Simulation summary

* bare α-Al2O3(0001), surface Al atom (bonded to 3 O, and to I of the adsorbate; 0.4 Å above the adsorbate-free surface's top heavy atom; one of 3 alike) beside intact adsorbed HfI4, coverage 0.73 per nm²: PBEsol ΔSCF on r²SCAN+rVV10 geometries (remark: its lab check passed, but had no case like this; at best metastable, as a reacted form is lower) Al 2p3/2 relative binding energy (substrate line set to zero) 0.23 eV